DFT results

r²SCAN predicts that Ti3NbNi12 (P4/mmm) has a states at the Fermi level per eV per atom of its element (Ti 3d) of 0.80, a states at the Fermi level per eV per atom of its element (Nb 4d) of 2.59 and a states at the Fermi level per eV per atom of its element (Ni 3d) of 0.34.

r²SCAN predicts that CoRh$_6$Ir (P4/mmm, tetragonal) has a states at the Fermi level per eV per atom of its element (Co 3d) of 1.02, a states at the Fermi level per eV per atom of its element (Rh 4d) of 0.89 and a states at the Fermi level per eV per atom of its element (Ir 5d) of 0.98.

r²SCAN predicts that SrPtN (P4$_2$/mmc, tetragonal) has a states at the Fermi level per eV per atom of its element (Sr 4d) of 0.14, a states at the Fermi level per eV per atom of its element (Pt 5d) of 0.35 and a states at the Fermi level per eV per atom of its element (N 2p) of 0.33.

r²SCAN predicts that Mn$_2$Pt$_5$Zn (Pbam, orthorhombic) has a states at the Fermi level per eV per atom of its element (Mn 3d) of 0.16, a states at the Fermi level per eV per atom of its element (Pt 5d) of 0.43 and a states at the Fermi level per eV per atom of its element (Zn 3d) of 0.008.

r2SCAN+rVV10 predicts that Y6SiAs2Te3 (C2/m) has a states at the Fermi level per eV per atom of its element (Y 4d) of 0.56, a states at the Fermi level per eV per atom of its element (Si 3p) of 0.094, a states at the Fermi level per eV per atom of its element (As 4s) of 0.003, a states at the Fermi level per eV per atom of its element (As 4p) of 0.061, a states at the Fermi level per eV per atom of its element (Te 5s) of 0.003 and a states at the Fermi level per eV per atom of its element (Te 5p) of 0.078.

r2SCAN+U predicts that Li4AgCu3F12 (Im-3) has a states at the Fermi level per eV per atom of its element (Ag 4d) of 2.39, a states at the Fermi level per eV per atom of its element (Cu 3d) of 0.67 and a states at the Fermi level per eV per atom of its element (F 2p) of 0.43.

r²SCAN gives Sc$_{20}$Si$_{12}$C (P2/m, monoclinic) a states at the Fermi level per eV per atom of its element (Sc 3d) of 0.75, a states at the Fermi level per eV per atom of its element (Si 3p) of 0.084 and a states at the Fermi level per eV per atom of its element (C 2p) of 0.10.

r²SCAN predicts that ZnGa$_8$Al$_2$ (C2/m, monoclinic) has a states at the Fermi level per eV per atom of its element (Zn 3d) of 0.017, a states at the Fermi level per eV per atom of its element (Ga 4s) of 0.099, a states at the Fermi level per eV per atom of its element (Ga 4p) of 0.26 and a states at the Fermi level per eV per atom of its element (Al 3p) of 0.19.

r²SCAN predicts that Sr$_3$Al$_4$Ge$_2$ (P-62m, hexagonal) has a states at the Fermi level per eV per atom of its element (Sr 4d) of 0.28, a states at the Fermi level per eV per atom of its element (Al 3p) of 0.29, a states at the Fermi level per eV per atom of its element (Ge 4s) of 0.043 and a states at the Fermi level per eV per atom of its element (Ge 4p) of 0.32.

r²SCAN gives SrRhGe2Si (I4mm) a states at the Fermi level per eV per atom of its element (Sr 4d) of 0.23, a states at the Fermi level per eV per atom of its element (Rh 4d) of 0.38, a states at the Fermi level per eV per atom of its element (Ge 4s) of 0.048, a states at the Fermi level per eV per atom of its element (Ge 4p) of 0.24 and a states at the Fermi level per eV per atom of its element (Si 3p) of 0.38.

r²SCAN gives ScTa$_2$NbC$_4$ (P2/m, monoclinic) a states at the Fermi level per eV per atom of its element (Sc 3d) of 0.20, a states at the Fermi level per eV per atom of its element (Ta 5d) of 0.37, a states at the Fermi level per eV per atom of its element (Nb 4d) of 0.55 and a states at the Fermi level per eV per atom of its element (C 2p) of 0.15.

r²SCAN predicts that ZrNiAl3 (P21/m) has a states at the Fermi level per eV per atom of its element (Zr 4d) of 1.06, a states at the Fermi level per eV per atom of its element (Ni 3d) of 0.30 and a states at the Fermi level per eV per atom of its element (Al 3p) of 0.19.

r²SCAN gives Ta$_3$Be$_2$ (P4/mbm, tetragonal) a states at the Fermi level per eV per atom of its element (Ta 5d) of 0.90.

r²SCAN gives Ti$_3$ZnIn (C2/m, monoclinic) a states at the Fermi level per eV per atom of its element (Ti 3d) of 0.89, a states at the Fermi level per eV per atom of its element (Zn 3d) of 0.010, a states at the Fermi level per eV per atom of its element (In 5s) of 0.009 and a states at the Fermi level per eV per atom of its element (In 5p) of 0.14.

r²SCAN predicts that ordered Hf$_{0.75}$Zr$_{0.25}$Zn$_2$ (P3m1, trigonal) has a states at the Fermi level per eV per atom of its element (Hf 5d) of 0.83, a states at the Fermi level per eV per atom of its element (Zr 4d) of 0.82 and a states at the Fermi level per eV per atom of its element (Zn 3d) of 0.014.

r²SCAN gives ZrTi3C2S2 (P3m1) a states at the Fermi level per eV per atom of its element (Zr 4d) of 0.23, a states at the Fermi level per eV per atom of its element (Ti 3d) of 0.42, a states at the Fermi level per eV per atom of its element (C 2p) of 0.024 and a states at the Fermi level per eV per atom of its element (S 3p) of 0.028.